First-principles data

EAM (force field) run on MgPd4Ag4 [I4/mmm, No. 139], +1.5% biaxial strain in the (110) plane finished: average volume per atom = 16.6 A^3/atom
rev-vdW-DF2 run on AlSe2 [P63/mmc] finished: average volume per atom = 21.2 A^3/atom
r²SCAN run on Sc4LiAg3 [P4/mmm] finished: average volume per atom = 20.2 A^3/atom
HSE06 run on Nb3VMoC5 [Cm, No. 8] finished: calculated band gap = 0.00 eV
HSE06+BSE run on HgWO4 [C2/c] finished: exciton binding energy (lowest direct state) = 0.722 eV, lowest bright exciton energy = 3.396 eV, refractive index at λ = 589 nm from the Bethe–Salpeter equation = 2.312
PBEsol run on La3ScPt4 [P4/mmm, No. 123] finished: bulk modulus = 106 GPa
r²SCAN run on Ba2CuPd3Zn4 [C222, No. 21] finished: longest Pd bond length in the first coordination shell = 2.575 angstrom
LDA+SOC run on BaPtZn3 [Pm-3m] finished: E_form = -0.40 eV per atom